Compound	Space group	Case	Functional	Energy of substitution [eV]
Ca2AlGeP	P-1	In incorporated on the Al sublattice, 1 out of 6	DFT-PBEsol	0.56